Simulation summary

[vdW-DF-C09] Ni2PtW(100) surface (I-4m2), 3.6 Å thick layer: DOS within ~0.2 eV of EF = 0.877 states/eV per atom
[hybrid DFT (HSE06)] Be2HgS4Zn (Cm), neutral Be-on-Zn antisite, calculated in a cell of 32 atoms: calculated largest energy gap near the Fermi level = 2.845 eV, calculated HOMO-LUMO gap = 2.845 eV
[MACE-MPA-0 (machine-learned potential)] Au5Sn (R32): E_form = -0.03 eV/atom [expt.: formation enthalpy -0.0601 eV/atom (ζ′, hcp)]
[rVV10] O1-nickel(IV) oxide (P-3m1), Mg substitutional on Ni, substituted fraction x = 1/9: M_tot per cell = 2 μB, largest local magnetic moment (spin contribution) = 0.217 μB
[vdW-DF-C09] O8SiTi3 (P3m1) (remark: doubtful: it includes the strain energy of another functional's geometry): E_form = -3.00 eV/atom
[DFT (PBEsol)] CsMoTeO6 (P312): DOS within ~0.2 eV of EF = 0.182 states/eV per atom, Hill shear modulus = 19.89 GPa, E_Hill = 52.42 GPa, c11 = 149.0 GPa, c12 = 86.63 GPa, c13 = 15.35 GPa
[DFT (r2SCAN)] NiWP2 (P63/mmc), (10-10) surface, 5.7 Å film: work function φ = 4.99 eV
[hybrid DFT (HSE06)] θ-tantalum(III) nitride, Ba substitutional on Ta, substituted fraction x = 1/18: ΔE_sub = 9.21 eV
[DFT (r2SCAN)] Ga2MnNi3(11-20) surface (P-3m1), 8.1 Å thick layer: DOS within ~0.2 eV of EF = 0.521 states/eV per atom, spin polarization near EF = -19.13 %, largest local magnetic moment (spin contribution) = 4.127 μB
[M11-L] SrYO4 (C2/m): DOS within ~0.4 eV of EF = 0.755 states/eV per atom
[DFT (PBEsol)] Au2Mg3Zr (Pmc21): lowest zone-center optical phonon frequency (negative if imaginary) = 40.79 cm^-1
[r²SCAN+rVV10] CoFe4Si(101) surface (P4/mmm), 10.6 Å thick layer: work function φ = 4.08 eV